compound; space group; system; functional; remark; result
La2NiO6Pt; P21/c, #14; neutral O vacancy (site 3 of 3), 40-atom supercell; GGA-PBEsol; -; "total magnetic moment per cell 8 Bohr magnetons; highest spin moment of any atom 1.434 Bohr magnetons"
Cd3HgTe6Zn2; P3m1, #156; Te-site As (site 6 of 6), with 4.17% arsenic; r²SCANh; doubtful; "total magnetic moment per cell 0.000 Bohr magnetons; highest spin moment of any atom 0.000 Bohr magnetons"
CsSrF3; R-3c; neutral F vacancy, 30-atom cell; GGA-PBEsol; -; "total magnetic moment per cell 1 Bohr magnetons; highest spin moment of any atom 0.036 Bohr magnetons"
MgCd4Hg3S8; P3m1; Sb substituting for Hg (site 3 of 3), 1 in 9; HLE17; doubtful: the moment doesn't fit the electron count, so bands are partly filled on this k-mesh; "total magnetic moment per cell 0.810 Bohr magnetons; highest spin moment of any atom 0.269 Bohr magnetons"
GeHfO8Sn2; P-4m2, #115; O-site N (next to 1 Hf and 2 Sn), 1 out of 16; vdW-DF2; -; "total magnetic moment per cell 0.999 Bohr magnetons; highest spin moment of any atom 0.560 Bohr magnetons"
chalcopyrite silver indium diselenide; -; In-site W, 1 out of 8; r²SCAN; doubtful; "total magnetic moment per cell 1.074 Bohr magnetons; highest spin moment of any atom 0.711 Bohr magnetons"
F4KNaO2W; P4/nmm, #129; neutral W antisite on the Na site, 36-atom supercell; r²SCAN; -; "total magnetic moment per cell 3 Bohr magnetons; highest spin moment of any atom 0.462 Bohr magnetons"
S2Se4Sn2Ti; P-3m1, #164; Se-site I (next to 3 Ti), 1 out of 16; TASK; doubtful; total magnetic moment per cell 1 Bohr magnetons
magnesium dicarbide; P42/mnm, #136; Mg-site Au, with 6.25% gold; GGA-PBEsol; -; "total magnetic moment per cell 1 Bohr magnetons; highest spin moment of any atom 0.335 Bohr magnetons"
Al6BP7; R3m, #160; neutral P interstitial, 42-atom supercell; HSE; doubtful; "total magnetic moment per cell 0.500 Bohr magnetons; highest spin moment of any atom 0.115 Bohr magnetons"
Cl2Co2O3Te; -; O-site Se (site 2 of 2) in a sheet, 1 out of 12; r²SCAN; -; "total magnetic moment per cell 24 Bohr magnetons; highest spin moment of any atom 2.638 Bohr magnetons"
Cs2UO2Cl4; C2/m; N substituting for O, 25% N; r²SCAN; -; total magnetic moment per cell 1 Bohr magnetons
AsCrSe; Pca21, #29; neutral As interstitial, 24-atom supercell; GGA-PBEsol; doubtful; "total magnetic moment per cell 15 Bohr magnetons; highest spin moment of any atom 2.707 Bohr magnetons"
IrRbTe2; R-3m, #166; Ir-site Ru, 1 out of 7; LDA; doubtful: the moment doesn't fit the electron count, so bands are partly filled on this k-mesh; "total magnetic moment per cell 0.556 Bohr magnetons; highest spin moment of any atom 0.285 Bohr magnetons"
Mg2S7SeZn6; P3m1, #156; Zn-site In (site 3 of 6), 1 out of 18; GGA-PBEsol; doubtful: the moment doesn't fit the electron count, so bands are partly filled on this k-mesh; "total magnetic moment per cell 0.875 Bohr magnetons; highest spin moment of any atom 0.176 Bohr magnetons"
AgCu2Se4V; P-42m, #111; neutral Ag antisite on the vanadium site, 32-atom supercell; GGA-PBEsol; doubtful: the moment doesn't fit the electron count, so bands are partly filled on this k-mesh; "total magnetic moment per cell 0.924 Bohr magnetons; highest spin moment of any atom 0.081 Bohr magnetons"
Hf2S8TiZr; P3m1, #156; neutral S vacancy (site 8 of 8), 36-atom supercell; rVV10; doubtful; "total magnetic moment per cell 0.160 Bohr magnetons; highest spin moment of any atom 0.023 Bohr magnetons"
tin(IV) sulfide; Fd-3m, #227; Sn-site Cu, with 6.25% copper; r²SCAN; -; "total magnetic moment per cell 1 Bohr magnetons; highest spin moment of any atom 0.299 Bohr magnetons"
lead(II) squarate; I41/amd, #141; neutral C vacancy (2-fold site), 36-atom supercell; GGA-PBEsol; -; "total magnetic moment per cell 2 Bohr magnetons; highest spin moment of any atom 0.599 Bohr magnetons"
BiFeO4; Cmmm, #65; neutral O vacancy (4-fold site), 24-atom supercell; LDA; doubtful: a label or description may not fit the structure that was computed; total magnetic moment per cell 17.9 Bohr magnetons
Br6Pb2Sn; R-3m, #166; neutral Pb antisite on the Br site (site 2 of 3), 36-atom supercell; r²SCAN; -; "total magnetic moment per cell 3 Bohr magnetons; highest spin moment of any atom 1.041 Bohr magnetons"
elpasolite-type F6FeK2Li; -; neutral Li interstitial, 30-atom supercell; HSE; -; total magnetic moment per cell 14 Bohr magnetons
GaIn3Se4; Pmm2, #25; Ga-site Hg, 1 out of 4; r²SCAN; doubtful: the moment doesn't fit the electron count, so bands are partly filled on this k-mesh; "total magnetic moment per cell 0.556 Bohr magnetons; highest spin moment of any atom 0.035 Bohr magnetons"
CuAu-ordered copper indium disulfide; P-4m2, #115; In-site Fe, 1 out of 8; BEEF-vdW; doubtful: the moment doesn't fit the electron count, so bands are partly filled on this k-mesh; "total magnetic moment per cell 4.734 Bohr magnetons; highest spin moment of any atom 3.382 Bohr magnetons"
MoSSe; P3m1, #156; Se-site Bi (site 3 of 3), 1 out of 12; rev-vdW-DF2; doubtful: the moment doesn't fit the electron count, so bands are partly filled on this k-mesh; "total magnetic moment per cell 0.686 Bohr magnetons; highest spin moment of any atom 0.089 Bohr magnetons"
Br2CaClNa; Cmcm, #63; Br-site Te, 1 out of 12; r²SCAN; -; "total magnetic moment per cell 1 Bohr magnetons; highest spin moment of any atom 0.631 Bohr magnetons"
boron disulfide; P21/c, #14; B-site Ge (site 2 of 2), 1 out of 8; PBEsol+D3; doubtful; "total magnetic moment per cell 0.319 Bohr magnetons; highest spin moment of any atom 0.030 Bohr magnetons"
orthorhombic zinc silicon nitride; -; Zn-site Ru, with 12.5% ruthenium; BEEF-vdW; -; "total magnetic moment per cell 2 Bohr magnetons; highest spin moment of any atom 1.369 Bohr magnetons"
NbO5Ta; C2, #5; neutral Nb vacancy, 28-atom supercell; r²SCAN; -; "total magnetic moment per cell 1 Bohr magnetons; highest spin moment of any atom 0.430 Bohr magnetons"
Cd2O6SbY; R3, #146; neutral Sb vacancy, 40-atom supercell; r²SCAN; -; "total magnetic moment per cell 5 Bohr magnetons; highest spin moment of any atom 0.770 Bohr magnetons"
F5VZn; C2/c, #15; neutral Zn interstitial, 28-atom supercell; vdW-DF2; -; "total magnetic moment per cell 10 Bohr magnetons; highest spin moment of any atom 2.347 Bohr magnetons"
AgCNS; Pnnm, #58; N-site Se, 1 out of 8; r²SCAN; -; "total magnetic moment per cell 1 Bohr magnetons; highest spin moment of any atom 0.359 Bohr magnetons"